Compound; Symmetry; Case; Theory; Remark; Total spin magnetic moment of the cell [Bohr magnetons]; Largest atomic spin magnetic moment [Bohr magnetons]
BaOsF6; R-3m, #166; substitutional La on the Ba site (La_Ba), 1-in-4 replacement; PBEsol; -; 7; 1.045
Zn3Ga2Si3N8; Cmm2, #35; substitutional Sb on the Zn site (Sb_Zn) (4-fold site), 1-in-6 replacement; r2SCAN; -; 0.926; 0.126
Zn2SiO4-V; -; substitutional Cu on the Zn site (Cu_Zn) (site 2 of 3), 1-in-8 replacement; r2SCAN; -; 1; 0.700
wolframite NiWO4; -; substitutional Pd on the Ni site (Pd_Ni), 12.5% Pd substitution; PBEsol; not the ground state; 12; 1.508
Pb5Sn2Se7; Immm, #71; neutral antisite Sn on the Se sublattice (Sn_Se) (site 4 of 4), 28-atom host supercell; r2SCAN+rVV10; doubtful: the moment doesn't fit the electron count, so bands are partly filled on this k-mesh; 0.802; 0.187
cubic Ca2Sn; Fm-3m; P substituting for Sn, 1 in 8; PBEsol; doubtful: the moment doesn't fit the electron count, so bands are partly filled on this k-mesh; 0.745; 0.020
Ba2CrNbO6; Fm-3m; Sc substituting for Cr, 1 in 4; r2SCAN+rVV10; not the ground state; 9; 2.534
Zr2TiGeO8; P2, #3; substitutional Al on the Ge site (Al_Ge), 1-in-4 replacement; WC; -; 1; 0.410
SnS2; Fd-3m, #227; substitutional Mg on the Sn site (Mg_Sn), 6.25% Mg substitution; r2SCAN; -; 2; 0.308
CrAsTe; P213; neutral Te-on-As antisite, 24-atom cell; PBEsol; -; 23; 2.879
SrClBr; Pm, #6; neutral vacant Cl site (Va_Cl) (4-fold site), 24-atom host supercell; WC; doubtful: a missing or small moment may come from starting with too little spin, or none; 0.000; 0.000
Ga8P7As; P3m1, #156; neutral vacant P site (Va_P) (site 6 of 7), 48-atom host supercell; PBEsol; doubtful; 0.247; 0.028